First-principles data

Al8 Hg1 Ir9 (P4/nmm) by r²SCAN → magnetic moment 0.00 μB/atom
Ir15In3Sn4B8 (P-62m) by r²SCAN → magnetic moment 0.00 μB/atom
Mn1 O3 Sr1 (R-3m) by r2SCAN+U → magnetic moment 0.00 μB/atom
Li1 O24 W4 Y9 (P-1) by r²SCAN → magnetic moment 0.00 μB/atom
Ce3 Hf1 O8 (C2/c) by r²SCAN → magnetic moment 0.00 μB/atom
N1 Si1 (Pnnm) by r²SCAN → magnetic moment 0.00 μB/atom
Ca2 Hf4 N7 Y2 (P-3m1) by r²SCAN (remark: the magnetic order is undecided) → magnetic moment 0.02 μB/atom
Pt1 Se4 Yb5 (I4/m) by r2SCAN+rVV10 → magnetic moment 0.00 μB/atom
CdAl16Sn7O32 (Pm) by r2SCANh → magnetic moment 0.00 μB/atom
As1 Os3 Ti2 (P-3m1) by r²SCAN → magnetic moment 0.00 μB/atom
Ac1 Sc15 Te16 (P-3m1) by r²SCAN → magnetic moment 0.00 μB/atom
NaBiTeS (R3m) by r2SCAN+rVV10 → magnetic moment 0.00 μB/atom
B2 O3 (P-4) by r2SCANh → magnetic moment 0.00 μB/atom
YbHf6O10N2 (P1) by r²SCAN → magnetic moment 0.00 μB/atom
Ag1 Al1 Ba1 Te4 Zn1 (I-4) by r2SCAN+rVV10 → magnetic moment 0.00 μB/atom
Be1 Ge47 Ti47 V1 (Pm) by r²SCAN (remark: the magnetic order is undecided) → magnetic moment 0.00 μB/atom